Formula & Space group & Theory & Result \\
\hline
MgIn2O4 & Imma & r2SCAN & average Bader charge of Mg 1.76 e; average Bader charge of In 1.90 e; average Bader charge of O -1.39 e \\
KNi$_{2}$S$_{2}$ & I4/mmm & r2SCAN & average Bader charge of K 0.81 e; average Bader charge of Ni 0.53 e; average Bader charge of S -0.94 e \\
YCoSi & Pnma & r2SCAN & average Bader charge of Y 1.59 e; average Bader charge of Co -0.69 e; average Bader charge of Si -0.90 e \\
Rb$_{2}$CeAcSe$_{4}$ & P2/m & r2SCAN+rVV10 & average Bader charge of Rb 0.79 e; average Bader charge of Ce 1.83 e; average Bader charge of Ac 2.00 e; average Bader charge of Se -1.35 e \\
KNaFeSi$_{4}$O$_{10}$ & P$\bar{1}$ & r2SCAN+U & average Bader charge of K 0.89 e; average Bader charge of Na 0.90 e; average Bader charge of Fe 1.49 e; average Bader charge of Si 3.33 e; average Bader charge of O -1.66 e \\
VZn & P4/mmm & r2SCAN & average Bader charge of V 0.59 e; average Bader charge of Zn -0.59 e \\
La2CuAl3 & Fmmm & r2SCAN & average Bader charge of La 1.37 e; average Bader charge of Cu -1.16 e; average Bader charge of Al -0.52 e \\
C6H14Cl2N2O2Pt & Pc & r2SCAN+rVV10 & average Bader charge of N -0.67 e; average Bader charge of H 0.13 e; average Bader charge of Pt 0.75 e; average Bader charge of C 0.21 e; average Bader charge of O -0.73 e; average Bader charge of Cl -0.52 e \\
Y$_{6}$ZnSi$_{2}$S$_{14}$ & P3 & r2SCAN & average Bader charge of Y 2.06 e; average Bader charge of Zn 0.98 e; average Bader charge of Si 2.72 e; average Bader charge of S -1.34 e \\
BaNiPuSe$_{3}$ & Cmcm & r2SCAN+rVV10 & average Bader charge of Ba 1.43 e; average Bader charge of Ni 0.23 e; average Bader charge of Pu 1.67 e; average Bader charge of Se -1.11 e \\
Ba$_{2}$SrTaO$_{6}$ & P2$_{1}$/c & r2SCAN & average Bader charge of Ba 1.59 e; average Bader charge of Sr 1.59 e; average Bader charge of Ta 3.00 e; average Bader charge of O -1.30 e \\
CaMg$_{4}$Sn$_{3}$ & P4/mmm & r2SCAN & average Bader charge of Ca 1.44 e; average Bader charge of Mg 1.50 e; average Bader charge of Sn -2.48 e \\
Mg2Ir2Zn3 & C2/m & r2SCAN & average Bader charge of Mg 1.59 e; average Bader charge of Ir -1.82 e; average Bader charge of Zn 0.15 e \\
C$_{9}$H$_{7}$FeO$_{4}$ & P$\bar{1}$ & r2SCAN+rVV10 & average Bader charge of Fe 0.85 e; average Bader charge of H 0.10 e; average Bader charge of C 0.36 e; average Bader charge of O -1.20 e \\
Cu$_{2}$Mn$_{3}$O$_{8}$ & C2/m & r2SCAN+U & average Bader charge of Cu 1.27 e; average Bader charge of Mn 1.98 e; average Bader charge of O -1.06 e \\
BaMgPtAl & R3m & r2SCAN & average Bader charge of Ba 1.16 e; average Bader charge of Mg 1.23 e; average Bader charge of Pt -3.53 e; average Bader charge of Al 1.13 e \\